Simulation summary

When hole transport in struvite-type KMgAsO4·6H2O is calculated with HSE06 + SOC (remark: The holes are so heavy that they may hop rather than move in bands, which the calculation assumes), the thermopower S with 1e+18 carriers/cm³ at 300 K is 826 μV/K, the thermopower S with 1e+19 carriers/cm³ at 300 K is 628 μV/K, the thermopower S with 1e+20 carriers/cm³ at 300 K is 430 μV/K and the thermopower S with 1e+21 carriers/cm³ at 300 K is 234 μV/K.
We ran r2SCAN on CaNiAl9 (P63/mmc) and found that its dimensionless electron–phonon coupling (EPC) strength λ is 0.34, its Σλ_ν/λ for the three lowest phonon branches (ν = 1–3) is 18 %, its critical temperature for superconductivity is 0.00 K, its superconducting Tc from anisotropic theory is 0.10 K, its electronic specific heat coefficient γ including electron-phonon enhancement is 9.8 mJ/(K² mol of formula units) and its density of states at the Fermi level for both spins is 0.28 per eV per atom.
We ran r²SCAN+U on MnP2O7 (P-1, no. 2) (at 300 kelvin) and found that its median vg (heat carriers, lowest-κ direction) is 1.9 km s⁻¹ and its median relaxation time τ of the heat carriers in the most thermally resistive direction is 6.6 ps.
When Ag3Sn2Ge3P6 (I-43m, no. 217) is calculated with HSE06 + SOC, the ni(300 K) is 4.7e+15 cm^-3, the ni(600 K) is 1.3e+18 cm^-3 and the ni(900 K) is 1.1e+19 cm^-3.
When Ba5(BO3)3Cl (C2221, no. 20) is calculated with r2SCAN (remark: without LO-TO splitting), the highest phonon wavenumber at q = 0 (without LO–TO splitting) is 1270 cm^-1.
When CaO2 (tetragonal, I4/mmm) is measured, the refractive index is 1.895 (at 589 nm). When calcium peroxide (Pna21, no. 33) is calculated with HSE06, the high-frequency dielectric constant ε∞ is 3.00, the index of refraction (n) is 1.73, the refractive index anisotropy (Δn) is 0.065, the sub-bandgap reflectance is 0.072 and the clamped-ion polarisability is 3.55 Å³ per formula unit.
We ran r2SCAN on Ba2La2Cu2Ti2O11 (P4/mmm, no. 123) (remark: without LO-TO splitting) and found that its highest phonon wavenumber at q = 0 (without LO–TO splitting) is 747 cm^-1.
When holes in Tl3SbS3 (R3m) is calculated with r²SCAN + SOC (remark: The undoped crystal's own electrons and holes change the coefficient by 10 μV/K or more up to 10¹⁸ per cm³ at 900 K, and the second set's often at heavier doping and lower temperature too. Those values hang on the gap, and on giving electrons and holes the same relaxation time. r2SCAN usually makes a gap too narrow. HSE06 gives these bands a gap of 1.58 eV), the peak relaxation-time-normalized power factor at 300 K is 17 ×10¹⁰ W/(m K² s), the peak relaxation-time-normalized power factor at 600 K is 40 ×10¹⁰ W/(m K² s) and the peak relaxation-time-normalized power factor at 900 K is 54 ×10¹⁰ W/(m K² s).
When FeIn2TeO8 (Cmmm, no. 65) (at 300 kelvin) is calculated with r²SCAN+U, the phonon frequency below which 50% of the heat is carried for a grain size of 100 nm is 109 cm^-1 and the phonon frequency below which 90% of the heat is carried for a grain size of 100 nm is 242 cm^-1.
We ran r2SCAN on La4O4Se2S (Amm2, no. 38) (at 600 kelvin) and found that its median vg of heat-carrying phonons along the κ_max direction is 1.7 km s⁻¹ and its median τ of heat-carrying phonons along the κ_max direction is 2.6 ps.
When ScP5 (P21/m, no. 11) (at 600 kelvin) is calculated with r2SCAN, the phonon frequency below which 50% of the heat is carried for a grain size of 100 nm is 102 cm^-1 and the phonon frequency below which 90% of the heat is carried for a grain size of 100 nm is 201 cm^-1.
We ran r2SCAN on chalcopyrite BeGeP2 and found that its maximum phonon frequency is 616 cm^-1, its highest zone-center longitudinal optical phonon frequency is 616 cm^-1, its average phonon frequency is 339 cm^-1, its Debye temperature from the mean phonon frequency is 650 K, its width of the largest phonon bandgap is 121 cm^-1 and its zero-point energy is 63.0 meV/atom.